Computed values

compound; symmetry; theory; result
tetragonal MgNi5Sn; P4/mmm; r2SCAN; "density 7.783 g/cm³; mean distance to the nearest neighbour 2.512 Å; lattice constant a 3.534 Å; lattice constant c 7.457 Å; mean distance from the Ni site to its first shell of neighbours 2.536 Å"
monoclinic F4Si; C2/c; r2SCAN; mean electron mass 0.62 m_e
monoclinic Co4Ge; C2/c; HSE06; "density of states within about 0.2 eV of the Fermi level 0.190 states/eV per atom; spin polarisation near the Fermi level 11.16 %; largest spin moment on one atom 1.915 μB"
cubic FePd7; Fm-3m; PBEsol+DMFT; "largest lasting moment of a d shell in the paramagnet 3.162 μB; largest instantaneous moment of a d shell 3.254 μB"